Task: estimate the DD-RSH-CAM result for a N substitutional on O (NO) in ordered Hf₀.₅Zr₀.₅O₂ (#4) (chemically ordered alloy, host site 2a with 2 Zr/1 Hf/1 O coordination, d_avg = 2.21 Å) (remark: a further charge may be stable; the carriers may be the host's own; a charge may not be stable; this method missed its lab check).
Answer: highest stable charge 5 e

Task: estimate the r²SCAN with HSE06 band edges result for an As substitutional on C (AsC) in 4H-SiC (substitutional site 2b, coordination number 4 with Si ligands, mean bond length at the site 1.88 Å) (remark: a further charge may be stable; this method missed its lab check).
Answer: highest stable charge 1 e and lowest stable charge 0.00 e

Task: estimate the HSE06 hybrid DFT result for interstitial Ti in BN (F-43m) (remark: a lower state may be missing; this method missed its lab check).
Answer: highest stable charge 4 e and lowest stable charge -1 e

Task: estimate the HSE06 hybrid DFT result for a Sb substitutional on Mo (SbMo) in 3R-MoS₂ (#160) (remark: this method missed its lab check).
Answer: highest stable charge 0.00 e and lowest stable charge -1 e